First-principles data

crystal & symmetry & case & method & remark & result \\
\hline
Ni$_{6}$In$_{2}$N & Fm$\bar{3}$m & neutral In vacancy (V$_\text{In}$), supercell size: 36 atoms & r2SCAN+rVV10 & doubtful: the average over energy may be far from the value at the Fermi level itself, and can even change the other way & density of states within about 0.4 eV of the Fermi level 0.601 states/eV per atom \\
BaSrCl4 & R-3m & (11-20) surface, 5.0 Å film & r2SCAN & - & surface energy 0.25 J/m2 \\
Ta2WGe6 & C222 & (001) surface, 6.7 Å film & rev-vdW-DF2 & - & work function 4.39 eV \\
chalcopyrite MgSiP2 & I-42d & W substituting for Si, 1 in 10 & PBEsol & - & substitution energy 2.41 eV \\
Sc2S3 & Fddd & (001) surface, 5.5 Å film & LDA & doubtful: it includes the strain energy of another functional's geometry & surface energy 0.77 J/m2 \\
Mg15Sb & P-6m2 & Ag substituting for Mg (site 2 of 5), 1 in 45 & PBEsol & - & density of states within about 0.4 eV of the Fermi level 0.398 states/eV per atom \\
FeWO$_{4}$Cl & P4/nmm & - & HISS & not the ground state; doubtful: the k-points may have missed a band edge, or a crossing of bands & computed band gap 4.15 eV \\
NbW$_{3}$S$_{5}$Te$_{3}$ & P3m1 & - & HSE06 & - & density of states within about 0.4 eV of the Fermi level 0.218 states/eV per atom \\
YFeF6 & Fm-3m & - & HISS & - & largest spin moment on one atom 4.351 μB \\
YCu$_{2}$Al$_{3}$ & P6/mmm & Ca dopant on an Y site (Ca$_\text{Y}$), 1 out of 6 & SG4 & doubtful: it includes the strain energy of another functional's geometry & substitution energy 0.71 eV \\
Ga$_{4}$As$_{3}$Sb & I$\bar{4}$2m & Pb dopant on a Ga site (Pb$_\text{Ga}$), 1 out of 20 & LDA & doubtful: it includes the strain energy of another functional's geometry & substitution energy 1.59 eV \\
Y2Pd4Ga3Ge & P-4m2 & neutral Pd-on-Ga antisite (4-fold site), 30-atom cell & PBEsol & - & density of states within about 0.4 eV of the Fermi level 0.541 states/eV per atom \\
Y$_{10}$Sn$_{3}$As$_{3}$ & P$\bar{6}$2m & neutral Sn vacancy (V$_\text{Sn}$), supercell size: 32 atoms & PBEsol & - & density of states within about 0.4 eV of the Fermi level 0.825 states/eV per atom \\
(10$\bar{1}$0) MgHfAs$_{2}$ surface & R$\bar{3}$m & film 5.5 angstroms in thickness & HSE06 & doubtful: the k-mesh, or the interpolation on it, may be too coarse & ionization energy 4.33 eV \\
Y$_{2}$FeAl$_{4}$Ga$_{2}$ & I4/mmm & - & HSE06 & - & computed band gap 0.00 eV \\
(001) Co$_{5}$Ga$_{6}$ surface & Immm & film 12.0 angstroms in thickness & r2SCAN & - & work function 4.75 eV \\